| compound | space group | system | theory | remark | result | measured |
|---|---|---|---|---|---|---|
| zinc-blende InAs | F-43m | cobalt atom occupying an indium lattice site (Co(In)) | r2SCAN+rVV10 with HSE06 band edges | spin-orbit coupling matters here, and is left out; less sure for a partly filled d or f shell; this method missed its lab check | E(-1/0) - E_VBM 0.12 eV; E_CBM - E(-1/0) 0.30 eV | - |
| Cu_ad on free-standing ML 2H-WSe2 | - | - | r2SCAN+rVV10 | such values missed their lab check | E(0/+1) - E_VBM 0.91 eV; E_CBM - E(0/+1) 0.79 eV; absolute (+1/0) transition level (vacuum level = 0) -4.43 eV; E(-1/0) - E_VBM 1.93 eV; E_CBM - E(-1/0) -0.23 eV; absolute (0/-1) transition level (vacuum level = 0) -3.41 eV | - |
| zinc-blende Ge0.5Si0.5 | - | potassium atom occupying a germanium lattice site (K(Ge)) | r2SCAN with HSE06 band edges + a hydrogenic model with r2SCAN's band mass | not converged with the cell's size | E(-1/0) - E_VBM 0.03 eV; E_CBM - E(-1/0) 1.06 eV | - |
| alpha-Al2O3 | R-3c | Li on Al's site, in its lowest form at each charge | DD-r2SCAN | not checked against measurements | E(-1/0) - E_VBM 1.93 eV; shift per unit pressure of the (0/-1) defect level measured from the valence band edge, ET − EV 3 meV/GPa; pressure coefficient of EC − ε(0/-1) 47 meV/GPa | - |
| 4H-SiC | P6_3mc | cobalt atom occupying a silicon lattice site (Co(Si)), at the 2b Wyckoff position with 4 C nearest neighbours, average distance 1.89 Å | G0W0 from r2SCAN + r2SCAN relaxation energies | less sure for a partly filled d or f shell; the host's gap may be too narrow; not converged with the cell's size; not checked against measurements | E(0/+1) - E_VBM 1.42 eV | - |
| Se vacancy filled by NH2 in a freestanding 2H-MoSe2 monolayer | - | - | hybrid DFT (HSE06) | such values missed their lab check | E(0/+1) - E_VBM 0.95 eV; E_CBM - E(0/+1) 1.02 eV; absolute (+1/0) transition level (vacuum level = 0) -4.77 eV | - |
| monoclinic As2Se3 | P2_1/c | boron atom occupying a selenium lattice site (B(Se)), 4e site, 2-fold As coordination, ⟨d⟩ = 2.41 Å | hybrid DFT (HSE06) | a lower state may be missing | E(-1/+1) - E_VBM 0.87 eV; E_CBM - E(-1/+1) 1.19 eV | - |
| diamond cubic Si | Fd-3m | interstitial iron (Fe(i)), total spin moment of 3 μB in the +1 charge state and 2 μB in the 0 charge state | DFT (r2SCAN) | this level is far from its measurements; this method missed its lab check | E(0/+1) - E_VBM 0.14 eV; E_CBM - E(0/+1) 0.63 eV | Si (Fd-3m): defect level above the valence band 0.4 eV (single crystal, for Fe, interstitial, donor), defect level below the conduction band 0.8 eV (for Fe, donor (+/0), interstitial) |
| 2H-MoS2 | - | carbon atom occupying a molybdenum lattice site (C(Mo)) | hybrid DFT (HSE06) | a charge may not be stable | E(-2/-1) - E_VBM 1.18 eV; E_CBM - E(-2/-1) 0.27 eV | - |
| B-Nb2O5 | - | interstitial silicon (Si(i)) | r2SCAN with HSE06 band edges + a polaron self-interaction correction | a lower state may be missing; the host's gap is unsure | E(+3/+4) - E_VBM 3.17 eV; E_CBM - E(+3/+4) 0.89 eV | - |
| macedonite (PbTiO3) | - | interstitial zinc (Zn(i)) | DD-RSH-CAM | a lower state may be missing; this method missed its lab check | E(+1/+2) - E_VBM 2.70 eV; E_CBM - E(+1/+2) 1.18 eV | - |
| monoclinic ZrO2 | P2_1/c | interstitial molybdenum (Mo(i)) | r2SCAN with HSE06 band edges | a lower state may be missing; less sure for a partly filled d or f shell; an unsure finite-size correction; the host's gap may be too narrow | E(+5/+6) - E_VBM 0.72 eV; E_CBM - E(+5/+6) 4.49 eV; E(+4/+5) - E_VBM 1.65 eV; E_CBM - E(+4/+5) 3.56 eV; E(+3/+4) - E_VBM 2.01 eV; E_CBM - E(+3/+4) 3.19 eV | - |